PBEsol on rescaled r2SCAN geometries gives cleavage along the (110) plane of hafnium carbide (HfC) in #225 (interlayer spacing 1.64 Å at the cut, mixed Hf/C termination on both faces) (remark: not checked against measurements) a relaxed work of separation (both faces together, in the 1×1 cell) of 7.82 J/m², a rigid work of separation (both faces together, unrelaxed) of 8.36 J/m² and a peak traction (in rigid separation, estimated at r2SCAN's peak opening) of 50.7 GPa.
r2SCAN+rVV10 on r2SCAN geometries predicts that cleavage along the (210) plane of zirconium nitride (ZrN) in #225 (stepped cleavage surface, 4.59 Å × 10.25 Å surface cell) (remark: not checked against measurements; r2SCAN probably overstates the clean faces' magnetism) has a relaxed work of separation (both faces together, for the lowest structure found in r2SCAN) of 4.85 J/m².
PBEsol on rescaled r2SCAN geometries gives cleavage along the (110) plane of barium titanate (BaTiO₃) in #99 (tetragonal perovskite structure, a cut that shares one atomic plane's atoms between the two sides, with O outermost on both sides, reconstructed in a cell of 6.96 × 6.96 Å at 107°) (remark: not checked against measurements; in r2SCAN the structure is unstable, or nearly so, even before it's strained; may depend on the slab's thickness) a relaxed work of separation (both faces together, for the lowest structure found in r2SCAN) of 2.29 J/m².
RPBE on rescaled PBEsol geometries gives cleavage fracture on a (100) plane decorated with Sb_Fe substitutional defects in iron (Fe) in #229 (antimony sheet concentration 3.22/nm², equivalent to 1 in every 4 primitive planar cells, neutral supercell, split at an interlayer distance of 1.39 Å) (remark: not checked against measurements) a relaxed work of separation (both faces together) of 3.24 J/m².
r2SCAN+rVV10 on r2SCAN geometries gives cleavage along the (100) plane of boron nitride (BN) in #216 (stepped cleavage surface, 5.11 Å × 5.11 Å surface cell) (remark: not checked against measurements; may depend on the slab's thickness) a relaxed work of separation (both faces together, for the lowest structure found in r2SCAN) of 10.30 J/m².
PBEsol on rescaled r2SCAN geometries predicts that cleavage fracture on a (100) plane decorated with La_Mo substitutional defects in molybdenum (Mo) in #229 (lanthanum sheet concentration 2.52/nm², equivalent to 1 in every 4 primitive planar cells, neutral supercell, split at an interlayer distance of 1.58 Å) (remark: not checked against measurements; may be of another magnetic state) has a relaxed work of separation (both faces together) of 5.06 J/m².
PBEsol on rescaled r2SCAN geometries predicts that cleavage fracture on a (0001) plane decorated with Se_Ru substitutional defects in ruthenium (Ru) in #194 (selenium sheet concentration 3.95/nm², equivalent to 1 in every 4 primitive planar cells, neutral supercell, split at an interlayer distance of 2.13 Å) (remark: not checked against measurements) has a relaxed work of separation (both faces together) of 4.42 J/m².
r2SCAN+rVV10 on r2SCAN geometries predicts that cleavage along the (111) plane of intermetallic IrAl in #221 (interlayer spacing 0.86 Å at the cut, Al termination on one face and Ir on the other) (remark: not checked against measurements; r2SCAN probably overstates the clean faces' magnetism) has a relaxed work of separation (both faces together, in the 1×1 cell) of 5.67 J/m², a rigid work of separation (both faces together, unrelaxed) of 6.26 J/m² and a peak traction (in rigid separation, estimated at r2SCAN's peak opening) of 36.2 GPa.
r2SCAN+rVV10 on r2SCAN geometries predicts that cleavage along the (211) plane of sodium chloride (NaCl) in #225 (interlayer spacing 1.14 Å at the cut, mixed Na/Cl termination on both faces) (remark: not checked against measurements; may depend on the slab's thickness) has a relaxed work of separation (both faces together, in the 1×1 cell) of 1.265 J/m².
r2SCAN+rVV10 on r2SCAN geometries predicts that cleavage fracture on a (111) plane decorated with Mg_Ir substitutional defects in iridium (Ir) in #225 (magnesium sheet concentration 3.91/nm², equivalent to 1 in every 4 primitive planar cells, neutral supercell, split at an interlayer distance of 2.22 Å) (remark: not checked against measurements) has a relaxed work of separation (both faces together) of 5.64 J/m².
r2SCAN+rVV10 on r2SCAN geometries predicts that cleavage on the (110) plane of Si in Fd-3m (cut between atomic planes 1.92 Å apart) (remark: not checked against measurements; the clean faces are a reconstruction, which may need heat to form) has a relaxed work of separation (both faces together, in the 1×1 cell) of 3.73 J/m².
r2SCAN gives cleavage along the (11-20) plane of titanium aluminum carbide Ti₂AlC in #194 (MAX-phase structure, cut between atomic planes 1.53 Å apart, with Ti, Al and C outermost on both sides) (remark: not checked against measurements; may depend on the slab's thickness; r2SCAN probably overstates the clean faces' magnetism) a relaxed work of separation (both faces together, in the 1×1 cell) of 5.01 J/m².
r2SCAN+rVV10 on r2SCAN geometries gives cleavage along the (110) plane of gold (Au) in #225 (interlayer spacing 1.46 Å at the cleavage plane) (remark: not checked against measurements) a relaxed work of separation (both faces together, in the 1×1 cell) of 2.85 J/m², a rigid work of separation (both faces together, unrelaxed) of 3.00 J/m² and a peak traction (in rigid separation, estimated at r2SCAN's peak opening) of 15.9 GPa.
r2SCAN predicts that cleavage along the (110) plane of ceria (CeO₂) in #225 (C1 (fluorite) structure, split between adjacent atomic planes spaced 1.92 Å, Ce and O in the top layer of each half) (remark: not checked against measurements; may depend on the slab's thickness) has a relaxed work of separation (both faces together, in the 1×1 cell) of 2.45 J/m².
r2SCAN+rVV10 on r2SCAN geometries gives cleavage on the (100) plane of BaF2 in Fm-3m (fluorite-type structure, with a stepped cut in a cell of 4.38 × 8.76 Å) (remark: not checked against measurements) a relaxed work of separation (both faces together, for the lowest structure found in r2SCAN) of 1.613 J/m².
r2SCAN gives cleavage along the (100) plane of lead (Pb) in #225 (interlayer spacing 2.50 Å at the cleavage plane) (remark: not checked against measurements) a relaxed work of separation (both faces together, in the 1×1 cell) of 0.713 J/m², a rigid work of separation (both faces together, unrelaxed) of 0.807 J/m², a peak traction (in rigid separation) of 4.41 GPa, an opening at the peak traction of 0.72 Å and a rigid work of separation per broken bond of 0.16 eV.